Calculated properties

| Compound | System | Functional | Remark | Result |
|---|---|---|---|---|
| α-cristobalite SiO2(101) with 4.9 single silanols per nm² | C atom (in a molecule with no bond to the surface; bonded to 3 H and C; one of 2 alike) of intact adsorbed iPrOH, coverage 0.61 per nm² | PBEsol ΔSCF on r2SCAN+rVV10 geometries | its lab check passed, but had no case like this | core-level C 1s binding energy (from the vacuum level of the adsorbate-free surface, calibrated to one measured line) 290.70 eV |
| gaseous N,N'-diisopropylformamidine (HiPr-fmd) | C atom (bonded to 3 H and C; the higher in binding energy of 2 such; one of 2 alike), isolated, in vacuum | RPBE ΔSCF on r2SCAN+rVV10 geometries | - | core-level C 1s binding energy (from the vacuum level, calibrated to one measured line) 290.19 eV; core-level C 1s binding-energy shift (relative to C bonded to 4 H in gaseous CH4) -0.65 eV |
| pristine tungsten (110) substrate | C atom (in C8H10O2Ru; bonded to 3 C and Ru; one of 2 alike) of the adsorbed product of the step Ru(dmbd)(CO)3 → Ru(dmbd)(CO)2* + CO* (dmbd = 2,3-dimethylbutadiene), 0.88 nm⁻² coverage | RPBE ΔSCF on r2SCAN+rVV10 geometries | its lab check passed, but had no case like this; the product may have lower forms; a charge-transfer final state, so the main line may lie higher | core-level C 1s binding energy (from the Fermi level, calibrated to one measured line) 284.37 eV |
| H-terminated Si(100)-(2×1) (one H per dimer atom) | C atom (in C5H5Mg; bonded to H, 2 C and Mg; one of 5 alike) of the adsorbed product of the step Si-H* + MgCp2 → Si-Mg(C5H5)* + CpH, 0.85 nm⁻² coverage | r2SCAN ΔSCF on r2SCAN+rVV10 geometries | its lab check passed, but had no case like this; the product may have lower forms | core-level C 1s binding energy (from the vacuum level of the adsorbate-free surface, calibrated to one measured line) 289.54 eV |
| pristine molybdenum (110) substrate | C atom (in C2H6N; bonded to 3 H and N; one of 2 alike) of the adsorbed product of the step Ta(NMe2)5 → Ta(NMe2)4* + NMe2*, 0.89 nm⁻² coverage | PBEsol ΔSCF on r2SCAN+rVV10 geometries | its lab check passed, but had no case like this; the product may have lower forms | core-level C 1s binding energy (from the Fermi level, calibrated to one measured line) 285.55 eV |
| bare TiN(100) | C atom (in C5H9O2; bonded to 3 H and C; one of 3 alike) of reacted tBuCOOH (split into C5H9O2 (on Ti) and H (on Ti)), coverage 0.86 per nm² | RPBE ΔSCF on r2SCAN+rVV10 geometries | its lab check passed, but had no case like this; other products may be lower; the hole is probably overscreened in this small cell; a charge-transfer final state, so the main line may lie higher | core-level C 1s binding energy (from the Fermi level, calibrated to one measured line) 285.72 eV |
| pristine rhodium (111) substrate | C atom (bonded to H, 2 C and Mg; one of 5 alike) of intact adsorbed MgCp2, 1.01 nm⁻² coverage | PBEsol ΔSCF on r2SCAN+rVV10 geometries | its lab check passed, but had no case like this; partly dissociated, with a bond stretched by over 18%; at best metastable, as a reacted form is lower; a charge-transfer final state, so the main line may lie higher | core-level C 1s binding energy (from the Fermi level, calibrated to one measured line) 284.38 eV |
| 0.25 ML O(fcc)/Ir(111)-(2×2) | C atom (in C4H10Al; bonded to 2 H, C and Al, and to Ir of the surface) of reacted AlEt3 (split into C4H10Al (on Ir and O) and C2H5 (on O)), 0.98 nm⁻² coverage | PBEsol ΔSCF on r2SCAN+rVV10 geometries | its lab check passed, but had no case like this; other products may be lower | core-level C 1s binding energy (from the Fermi level, calibrated to one measured line) 283.91 eV |
| hydroxylated m-HfO$_2$($\bar{1}$11) with terminal and bridging OH coverages of 2.3 and 2.3 nm⁻² | C atom (bonded to 2 H, N and C; one of 3 alike) of intact adsorbed NEt3, 0.76 nm⁻² coverage | r2SCAN ΔSCF on r2SCAN+rVV10 geometries | its lab check passed, but had no case like this | core-level C 1s binding energy (from the vacuum level of the adsorbate-free surface, calibrated to one measured line) 290.57 eV |
| amorphous Al2O3 with 7.2 OH per nm² | C atom (bonded to 3 H and O; one of 4 alike) of intact adsorbed Ti(OMe)4, coverage 0.90 per nm² | HSE06 ΔSCF on r2SCAN+rVV10 geometries | its lab check passed, but had no case like this; one small patch, and a learned potential made the glass; the surface is metastable, as it has a lower form | core-level C 1s binding energy (from the vacuum level of the adsorbate-free surface, calibrated to one measured line) 291.90 eV |
| bare AlN(10-10) | C atom (bonded to 3 H and Si; one of 3 alike) of intact adsorbed SiMe3Cl, coverage 1.08 per nm² | r2SCAN ΔSCF on r2SCAN+rVV10 geometries | its lab check passed, but had no case like this; at best metastable, as a reacted form is lower | core-level C 1s binding energy (from the vacuum level of the adsorbate-free surface, calibrated to one measured line) 289.71 eV |
| (0001) face of beta-Si$_3$N$_4$ bearing 6.0 NH$_2$ and 6.0 NH species per square nanometre | C atom (in C4H12NSi; bonded to N and 3 C) of the adsorbed product of the step N-H* + SiH2(NHtBu)2 → N-SiH2(NHtBu)* + tBuNH2, 0.67 nm⁻² coverage | HSE06 ΔSCF on r2SCAN+rVV10 geometries | its lab check passed, but had no case like this; the product may have lower forms | core-level C 1s binding energy (from the vacuum level of the adsorbate-free surface, calibrated to one measured line) 290.57 eV |
| Ru(0001) surface with a monolayer of hydrogen adsorbed at fcc hollow sites | C atom (bonded to H and 2 C, and to 2 Ru of the surface) of intact adsorbed 3-hexyne, 0.99 nm⁻² coverage | PBEsol ΔSCF on r2SCAN+rVV10 geometries | its lab check passed, but had no case like this; at best metastable, as a reacted form is lower; a bond of the surface opens | core-level C 1s binding energy (from the Fermi level, calibrated to one measured line) 284.31 eV |
| clean CoSi$_2$(111) surface with Si–Co–Si trilayer termination | C atom (bonded to 3 H and Al; one of 2 alike) of intact adsorbed AlMe2Cl, 0.91 nm⁻² coverage | r2SCAN ΔSCF on r2SCAN+rVV10 geometries | its lab check passed, but had no case like this; at best metastable, as a reacted form is lower | core-level C 1s binding energy (from the Fermi level, calibrated to one measured line) 282.51 eV |
| bare RuAl(110) surface | C atom (bonded to 2 H and C, and to Ru of the surface) of intact adsorbed C2H4, 1.00 nm⁻² coverage | RPBE ΔSCF on r2SCAN+rVV10 geometries | its lab check passed, but had no case like this | core-level C 1s binding energy (from the Fermi level, calibrated to one measured line) 283.58 eV |
| gaseous N,N'-di-tert-butylacetamidine (HtBu-amd) | C atom (bonded to 3 H and C; C-C 1.53 Å; the highest in binding energy of 3 such), isolated, in vacuum | RPBE ΔSCF on r2SCAN+rVV10 geometries | - | core-level C 1s binding energy (from the vacuum level, calibrated to one measured line) 290.37 eV; core-level C 1s binding-energy shift (relative to C bonded to 4 H in gaseous CH4) -0.47 eV |
| bare NiAl(110) | C atom (bonded to 3 H and S) of intact adsorbed MeSH, coverage 1.08 per nm² | PBEsol ΔSCF on r2SCAN+rVV10 geometries | its lab check passed, but had no case like this | core-level C 1s binding energy (from the Fermi level, calibrated to one measured line) 285.22 eV |
| pristine cobalt (0001) substrate | C atom (in C4H10Al; bonded to 2 H, C and Al; C-C 1.53 Å, C-Al 2.03 Å) of reacted AlEt3 (split into C4H10Al (on Co) and C2H5 (on Co)), 1.19 nm⁻² coverage | r2SCAN ΔSCF on r2SCAN+rVV10 geometries | its lab check passed, but had no case like this; other products may be lower | core-level C 1s binding energy (from the Fermi level, calibrated to one measured line) 283.23 eV |
| 4H-SiC(0001) surface with one OH bonded to each topmost Si atom | C atom (in C6H18HfN3; bonded to 3 H and N; one of 6 alike) of the adsorbed product of the step O-H* + Hf(NMe2)4 → O-Hf(NMe2)3* + HNMe2, 1.02 nm⁻² coverage | r2SCAN ΔSCF on r2SCAN+rVV10 geometries | its lab check passed, but had no case like this; an idealized termination; the product may have lower forms | core-level C 1s binding energy (from the vacuum level of the adsorbate-free surface, calibrated to one measured line) 290.00 eV; core-level C 1s binding-energy shift (relative to the substrate's own line) 2.35 eV; initial-state part of the C 1s shift (relative to the substrate's own line) 0.50 eV; final-state (screening) part of the C 1s shift (relative to the substrate's own line) 1.85 eV |
| bare amorphous InGaZnO4 | C atom (bonded to 3 H and C; one of 2 alike) of intact adsorbed Ru(EtCp)2, coverage 0.86 per nm² | HSE06 ΔSCF on r2SCAN+rVV10 geometries | its lab check passed, but had no case like this; one small patch, and a learned potential made the glass; a bond of the surface opens | core-level C 1s binding energy (from the vacuum level of the adsorbate-free surface, calibrated to one measured line) 291.03 eV |
| gaseous tricarbonyl(methylcyclopentadienyl)manganese (Mn(MeCp)(CO)3) | C atom (bonded to H, 2 C and Mn; C-C 1.41 to 1.43 Å, C-Mn 2.14 Å; one of 2 alike), isolated, in vacuum | PBEsol ΔSCF on r2SCAN+rVV10 geometries | its lab check passed, but lacked some of these elements | core-level C 1s binding energy (from the vacuum level, calibrated to one measured line) 291.11 eV; core-level C 1s binding-energy shift (relative to C bonded to 4 H in gaseous CH4) 0.27 eV |
| bare GaAs(110) surface | C atom (bonded to H and 2 C; one of 3 alike) of intact adsorbed pyridine, 0.74 nm⁻² coverage | r2SCAN ΔSCF on r2SCAN+rVV10 geometries | its lab check passed, but had no case like this; less sure, as electrons probably drifted into a level that the hole pulls down | core-level C 1s binding energy (from the vacuum level of the adsorbate-free surface, calibrated to one measured line) 290.37 eV |
| hydroxylated monoclinic ZrO2(-111), with 4.5 bridging OH per nm² | C atom (in C2H5S; bonded to 3 H and C) of the adsorbed product of the step OH* + EtSH → SEt* + H2O, coverage 0.75 per nm² | HSE06 ΔSCF on r2SCAN+rVV10 geometries | its lab check passed, but had no case like this; the product may have lower forms | core-level C 1s binding energy (from the vacuum level of the adsorbate-free surface, calibrated to one measured line) 289.24 eV |
| gaseous tris(tert-butoxy)(hydroxy)silane (Si(OH)(OtBu)3) | C atom (bonded to 3 H and C; one of 9 alike), isolated molecule | RPBE ΔSCF on r2SCAN+rVV10 geometries | - | core-level C 1s binding energy (from the vacuum level, calibrated to one measured line) 290.13 eV; core-level C 1s binding-energy shift (relative to C bonded to 4 H in gaseous CH4) -0.71 eV |
| clean (010)-oriented NiSi surface (Pnma convention, b shorter than a and c) | C atom (in C2H6Al; bonded to 3 H and Al) of reacted AlMe3 (split into C2H6Al (on Ni and Si) and CH3 (on Si)), 0.89 nm⁻² coverage | RPBE ΔSCF on r2SCAN+rVV10 geometries | its lab check passed, but had no case like this; the thin slab distorts; the surface is metastable, as it has a lower form; other products may be lower | core-level C 1s binding energy (from the Fermi level, calibrated to one measured line) 283.36 eV |